Q: What does one-shot HSE06 on r2SCAN+rVV10 orbitals and geometries give for a freestanding (101)-oriented ZrO2 thin film 8 cation layers thick, cut from the ferroelectric orthorhombic Pca2_1 phase (P along c, relaxed in-plane lattice but as-cut areas, 1 × (OH⁻ on the P+ face, H⁺ on the P− face) per 37 Å² cell) (remark: not checked against measurements; rough, as the bare film leaves this phase)?
A: The total-energy change per pair of compensating surface charges, relative to the bare film, with H2O consumed (negative if favored) is -2.088 eV.

Q: What does LDA on r2SCAN+rVV10 geometries give for a freestanding (011)-oriented HfO2 thin film 8 cation layers thick, cut from the ferroelectric orthorhombic Pca2_1 phase (polarized along c, with F⁻ adsorbates on the positive surface and fluorine substituted for oxygen on the negative, each at a coverage of 1 per 37 Å²) (remark: not checked against measurements; the bare film is only metastable)?
A: The reaction energy per pair of surface charges added to the bare film, consuming HF and releasing H2O (negative = favorable) is -3.895 eV.

Task: estimate the r2SCAN+rVV10 result for a free-standing (100) film of 6 cation layers cut from polar orthorhombic (Pca21) Hf0.5Zr0.5O2 (polar axis c, Hf and Zr in alternate planes, with 1 × (O replaced by 2 F) on each face per 26 Å² cell) (remark: not checked against measurements; the bare film is only metastable).
Answer: E(products) − E(reactants) per O replaced by 2 F when the clean slab reacts with HF and liberates H2O -2.772 eV and Δ(E_vac − E_VBM) relative to the bare film (bulk VBM, mean of the two faces) 0.34 eV